[PBE+D3] C5Si4Sn (No. 156), neutral C vacancy defect (v_{C}) (site 4 of 5), 30 atoms per supercell: calculated energy of the lowest unoccupied state relative to the highest occupied state = 0.000 eV
[PBE+D4] selenium disulfide (No. 5) (remark: doubtful: the cell and its end members may not have kept one structure): alloy formation energy referenced to the P3121 phases of sulfur and selenium = 27.45 meV atom⁻¹
[DFT (PBEsol)] hP12-tungsten diboride, neutral B vacancy defect (v_{B}) (site 1 of 3), 48-atom supercell, B-rich conditions: E_f = 2.7 eV
[PBE0] H4N2SeZn (No. 4), neutral N antisite on the Se site (N_{Se}), 32 atoms per supercell (remark: doubtful): calculated largest energy gap near the Fermi level = 2.403 eV
[SevenNet-l3i5 (machine-learned potential)] Be3MgO4(11-20) (No. 156), 7.2-Å-thick slab: E_surf = 0.5 J/m2
[r2SCAN+rVV10] Ge2SbScSe5 (No. 156), substitutional Cl on the Se site (Cl_{Se}) (next to 3 Sc), 5% Cl substitution: lattice parameter along the a axis = 3.929 Å, cell parameter along the c axis = 16.22 Å, doped-site bond distance d_avg, averaged over the 3 nearest neighbours = 2.662 Å, change in cell volume per atom = 0.613 %
[DFT (PBE)] AlB2P3 (P3m1), Si substituting for Al, 1 in 4: lattice parameter along the a axis = 3.387 Å, cell parameter along the c axis = 8.636 Å, doped-site bond distance d_avg, averaged over the 4 nearest neighbours = 2.238 Å, change in cell volume per atom = -1.759 %
[DFT (PBE)] güggenite (Cu2MgO3), (010) slab, 9.5-Å-thick slab: E_surf = 1.2 J/m2
[r2SCAN meta-GGA] boron nitride (No. 187), two-dimensional (2D) nanosheet, 4L (remark: doubtful): electron affinity χ = 1.2 eV; vs measured: BN (cubic, F-43m): electron affinity = -0.3 eV
[DFT (PBE)] BaMn2P2, (101) slab, approx. thickness 11 Å, Sb instead of the outermost P: net magnetic moment μ = 0.7 μ_B/atom
[PET-MAD-S 1.6 (machine-learned potential)] CsCl-type AlIr(110), 12.7-Å-thick slab: E_surf = 2.2 J/m2
[HSE06@PBE] HgSe2Sn (No. 8), two-dimensional (2D) nanosheet, 3L: calculated smallest valence-to-conduction band gap at the same k-point = 1.646 eV
[DFT-LDA] MgO3Sn2 (No. 67), two-dimensional (2D) nanosheet, 2L: calculated energy gap = 0.4 eV
[PET-OMat-S (machine-learned potential)] Cd4MgSe3Te5Zn3 (No. 6): B0 = 40 GPa
[DFT (PBE)] SSeZn2 (No. 160), substitutional Cl on the Se site (Cl_{Se}), substitution level 1/7: lattice parameter along the a axis = 3.973 Å, cell parameter along the c axis = 19.51 Å, doped-site bond distance d_avg, averaged over the 4 nearest neighbours = 2.630 Å, change in cell volume per atom = 2.030 %
[DFT (PBE)] R8 Ge (R-3), (10-10) surface, 6.5 Å film, hydrogen-capped: nucleus-to-nucleus film thickness excluding hydrogen atoms = 6.685 Å, d_min (non-H atoms only) = 2.446 Å